Formula  Case  Method  Remark  In 1s XPS binding energy shift (initial-state approximation) referenced to the mean of all In sites in the defect-free film [eV]  In 1s binding energy shift in the initial-state approximation, relative to the same atom without the defect [eV]
amorphous In-Zn oxide (In:Zn = 5:1)  In atom (bonded to 6 O; to 5 O without the defect; 2.65 Å from the defect) at interstitial H (charge +1; as a hydroxyl; nearest metals In at 2.5 Å, In at 2.7 Å, In at 2.8 Å, In at 2.8 Å and In at 2.9 Å)  DFT (r2SCAN)  not checked against measurements; a learned potential made the glass; without the cell's charged background, about 0.2 eV higher per unit of positive charge; with the core hole its sign may differ  0.08  0.02
melt-quenched amorphous InGaZnO4 (quench rate 3 K/ps)  In atom (bonded to 5 O; to 6 O without the defect; 2.99 Å from the defect) at an O vacancy (charge +2; the missing O was bonded to 1 In, 1 Ga and 2 Zn; nearest metals Zn at 1.8 Å, Zn at 1.8 Å, Ga at 2.7 Å, In at 3.0 Å and Zn at 3.0 Å)  DFT (r2SCAN)  not checked against measurements; a learned potential made the glass; includes a lasting rearrangement of the glass; without the cell's charged background, about 0.2 eV higher per unit of positive charge; with the core hole its sign may differ  0.45  0.48
In-Ga-Zn oxide (amorphous, 2:1:1 metal atomic ratio)  In atom (bonded to 5 O; 2.53 Å from the defect) at an O vacancy holding one H (charge -1; as H on metal; the missing O was bonded to 2 In and 2 Zn; nearest metals Zn at 1.5 Å, In at 2.1 Å, In at 2.2 Å, Zn at 2.4 Å and In at 3.4 Å)  DFT (r2SCAN)  not checked against measurements; a learned potential made the glass; it may ionize in a larger cell; metals trap two of the electrons, and in HSE06 such forms are almost never as stable as charge +1; without the cell's charged background, about 0.2 eV higher per unit of positive charge; with the core hole its sign may differ  0.25  -0.08
In-Ga-Zn oxide (amorphous, 10:1:1 metal atomic ratio)  In atom (neighbours O at 2.01, 2.09, 2.09, 2.41 and 2.41 Å; nearest metal In at 3.14 Å; 2.48 Å from the defect) at an O vacancy (charge +2; the missing O was bonded to 2 In, 1 Ga and 1 Zn; nearest metals Zn at 1.9 Å, In at 2.3 Å, In at 2.5 Å, Ga at 2.5 Å and Ga at 3.6 Å)  DFT (r2SCAN)  not checked against measurements; a learned potential made the glass; without the cell's charged background, about 0.2 eV higher per unit of positive charge; with the core hole its sign may differ  0.67  0.85
amorphous In-Zn mixed oxide with a molar In-to-Zn ratio of 1:1  In atom (bonded to 6 O; 3.18 Å from the defect) at an O vacancy holding two H (charge +2; as one H on metal and a hydroxyl; the missing O was bonded to 2 In and 1 Zn; nearest metals Zn at 1.9 Å, In at 2.0 Å, In at 2.3 Å, In at 3.2 Å and In at 3.4 Å)  DFT (r2SCAN)  not checked against measurements; a learned potential made the glass; without the cell's charged background, about 0.2 eV higher per unit of positive charge; with the core hole its sign may differ  0.22  0.43
In-Ga-Zn oxide (amorphous, 2:3:1 metal atomic ratio)  In atom (bonded to 5 O; to 6 O without the defect; 2.67 Å from the defect) at an O vacancy (charge +2; the missing O was bonded to 1 In, 2 Ga and 1 Zn; nearest metals Ga at 1.9 Å, Ga at 2.2 Å, Zn at 2.3 Å, In at 2.7 Å and Ga at 3.0 Å)  DFT (r2SCAN)  not checked against measurements; a learned potential made the glass; without the cell's charged background, about 0.2 eV higher per unit of positive charge; with the core hole its sign may differ  0.23  0.27
In-Ga-Zn oxide (amorphous, 5:1:3 metal atomic ratio)  In atom (bonded to 6 O; 2.96 Å from the defect) at interstitial H (charge -1; as a hydroxyl; nearest metals Zn at 2.6 Å, In at 2.6 Å, Zn at 3.0 Å, In at 3.0 Å and In at 3.2 Å)  DFT (r2SCAN)  not checked against measurements; a learned potential made the glass; it may ionize in a larger cell; metals trap two of the electrons, and in HSE06 such forms are almost never as stable as charge +1; includes a lasting rearrangement of the glass; without the cell's charged background, about 0.2 eV higher per unit of positive charge; with the core hole its sign may differ  -0.16  0.20
amorphous In-Ga-Zn oxide (In:Ga:Zn = 1:1:2)  In atom (with a share of the trapped electrons; neighbours O at 2.07, 2.27, 2.28 and 2.32 Å; nearest metal Zn at 2.56 Å; 1.97 Å from the defect) at an O vacancy holding one H (charge -1; as H on metal; the missing O was bonded to 1 In and 2 Zn; nearest metals Zn at 1.6 Å, Zn at 1.9 Å, In at 2.0 Å, Zn at 3.0 Å and Zn at 3.1 Å)  DFT (r2SCAN)  not checked against measurements; a learned potential made the glass; it may ionize in a larger cell; metals trap two of the electrons, and in HSE06 such forms are almost never as stable as charge +1; without the cell's charged background, about 0.2 eV higher per unit of positive charge; with the core hole its sign may differ  -0.29  -0.06
amorphous In-Ga-Zn oxide (In:Ga:Zn = 4:2:3)  In atom (neighbours O at 2.07, 2.08, 2.10 and 2.13 Å; nearest metal Ga at 3.12 Å; 2.49 Å from the defect) at interstitial H (charge +1; as a hydroxyl; nearest metals Zn at 2.4 Å, In at 2.5 Å, Zn at 2.5 Å, In at 2.6 Å and In at 2.6 Å)  DFT (r2SCAN)  not checked against measurements; a learned potential made the glass; without the cell's charged background, about 0.2 eV higher per unit of positive charge; with the core hole its sign may differ  0.41  0.39
In-Ga-Zn oxide (amorphous, 4:1:1 metal atomic ratio)  In atom (bonded to 5 O; 2.62 Å from the defect) at interstitial H (charge +1; as a hydroxyl; nearest metals Zn at 2.4 Å, In at 2.5 Å, In at 2.6 Å, In at 2.7 Å and In at 2.7 Å)  DFT (r2SCAN)  not checked against measurements; a learned potential made the glass; without the cell's charged background, about 0.2 eV higher per unit of positive charge; with the core hole its sign may differ  0.11  0.13
In-Ga-Zn oxide (amorphous, 3:1:1 metal atomic ratio)  In atom (bonded to 5 O; 3.54 Å from the defect) at an O vacancy (charge +2; the missing O was bonded to 2 In and 2 Zn; nearest metals In at 2.2 Å, In at 2.3 Å, Zn at 2.4 Å, Zn at 2.8 Å and Zn at 3.0 Å)  DFT (r2SCAN)  not checked against measurements; a learned potential made the glass; without the cell's charged background, about 0.2 eV higher per unit of positive charge; with the core hole its sign may differ  0.17  0.20
amorphous In-Zn mixed oxide with a molar In-to-Zn ratio of 2:1  In atom (bonded to 5 O and 1 H; to 5 O without the defect; 2.10 Å from the defect) at interstitial H (charge -1; as H on metal; nearest metals Zn at 1.6 Å, In at 2.1 Å, In at 3.1 Å, In at 3.6 Å and Zn at 3.6 Å)  DFT (r2SCAN)  not checked against measurements; a learned potential made the glass; usually not the lowest form at this charge; without the cell's charged background, about 0.2 eV higher per unit of positive charge; with the core hole its sign may differ  -0.03  0.02
amorphous In-Ga mixed oxide with a molar In-to-Ga ratio of 3:1  In atom (bonded to 5 O; 3.03 Å from the defect) at interstitial H (charge +1; as a hydroxyl; nearest metals In at 2.7 Å, In at 2.8 Å, In at 2.8 Å, In at 3.0 Å and In at 3.0 Å)  DFT (r2SCAN)  not checked against measurements; a learned potential made the glass; includes a lasting rearrangement of the glass; without the cell's charged background, about 0.2 eV higher per unit of positive charge; with the core hole its sign may differ  0.00  -0.09
In2O3 (amorphous)  In atom (bonded to 6 O; to 5 O without the defect; 3.70 Å from the defect) at an O vacancy holding two H (charge +2; as one H on metal and a hydroxyl; the missing O was bonded to 4 In; nearest metals In at 1.9 Å, In at 2.2 Å, In at 2.3 Å, In at 2.5 Å and In at 3.7 Å)  DFT (r2SCAN)  not checked against measurements; a learned potential made the glass; without the cell's charged background, about 0.2 eV higher per unit of positive charge; with the core hole its sign may differ  -0.35  0.06
amorphous In-Ga-Zn oxide (In:Ga:Zn = 3:2:1)  In atom (bonded to 6 O; 2.71 Å from the defect) at an O vacancy holding two H (charge +2; as one H on metal and a hydroxyl; the missing O was bonded to 2 In and 1 Zn; nearest metals In at 1.9 Å, Zn at 2.3 Å, In at 2.6 Å, Ga at 2.9 Å and Ga at 3.3 Å)  DFT (r2SCAN)  not checked against measurements; a learned potential made the glass; without the cell's charged background, about 0.2 eV higher per unit of positive charge; with the core hole its sign may differ  -0.28  0.51
amorphous In-Ga mixed oxide with a molar In-to-Ga ratio of 1:1  In atom (bonded to 6 O; 3.23 Å from the defect) at an O vacancy (charge 0; the missing O was bonded to 1 In and 2 Ga; nearest metals Ga at 1.6 Å, In at 1.6 Å, Ga at 2.7 Å, Ga at 3.0 Å and In at 3.2 Å)  DFT (r2SCAN)  not checked against measurements; a learned potential made the glass; with the core hole its sign may differ  -0.10  -0.01
In-Ga-Zn oxide (amorphous, 5:1:6 metal atomic ratio)  In atom (with a share of the trapped electrons; neighbours O at 2.08, 2.16 and 2.19 Å; H at 2.24 Å; nearest metal Zn at 2.56 Å; 1.97 Å from the defect) at an O vacancy holding one H (charge -1; as H on metal; the missing O was bonded to 2 In and 2 Zn; nearest metals Zn at 1.8 Å, In at 2.0 Å, Zn at 2.3 Å, In at 2.7 Å and In at 3.7 Å)  DFT (r2SCAN)  not checked against measurements; a learned potential made the glass; it may ionize in a larger cell; metals trap two of the electrons, and in HSE06 such forms are almost never as stable as charge +1; without the cell's charged background, about 0.2 eV higher per unit of positive charge; with the core hole its sign may differ  -0.01  -0.31
In-Ga-Zn oxide (amorphous, 1:3:2 metal atomic ratio)  In atom (bonded to 5 O; 3.21 Å from the defect) at interstitial H (charge -1; as H on metal; nearest metals In at 1.8 Å, Ga at 2.7 Å, Ga at 2.7 Å, Zn at 2.8 Å and Zn at 2.9 Å)  DFT (r2SCAN)  not checked against measurements; a learned potential made the glass; usually not the lowest form at this charge; without the cell's charged background, about 0.2 eV higher per unit of positive charge; with the core hole its sign may differ  0.36  0.04
In-Ga-Zn oxide (amorphous, 2:2:1 metal atomic ratio)  In atom (bonded to 5 O; 3.44 Å from the defect) at interstitial H (charge -1; as H on metal; nearest metals In at 1.9 Å, In at 1.9 Å, Zn at 3.0 Å, Ga at 3.3 Å and In at 3.4 Å)  DFT (r2SCAN)  not checked against measurements; a learned potential made the glass; usually not the lowest form at this charge; without the cell's charged background, about 0.2 eV higher per unit of positive charge; with the core hole its sign may differ  -0.41  -0.06
In-Ga-Zn oxide (amorphous, 3:1:2 metal atomic ratio)  In atom (bonded to 5 O and 1 H; to 6 O without the defect; 1.95 Å from the defect) at an O vacancy holding one H (charge +1; as H on metal; the missing O was bonded to 2 In and 2 Zn; nearest metals Zn at 1.9 Å, In at 2.1 Å, In at 2.9 Å, Zn at 3.1 Å and Ga at 3.1 Å)  DFT (r2SCAN)  not checked against measurements; a learned potential made the glass; without the cell's charged background, about 0.2 eV higher per unit of positive charge; with the core hole its sign may differ  0.07  0.18
amorphous In-Ga-Zn oxide (In:Ga:Zn = 1:2:1)  In atom (with a share of the trapped electrons; neighbours O at 2.09, 2.18, 2.24, 2.33 and 2.39 Å; nearest metal Ga at 2.59 Å; 1.96 Å from the defect) at an O vacancy (charge 0; the missing O was bonded to 1 In, 1 Ga and 1 Zn; nearest metals Ga at 1.6 Å, Zn at 1.8 Å, In at 2.0 Å, Zn at 3.4 Å and Ga at 3.5 Å)  DFT (r2SCAN)  not checked against measurements; a learned potential made the glass; with the core hole its sign may differ  0.37  0.43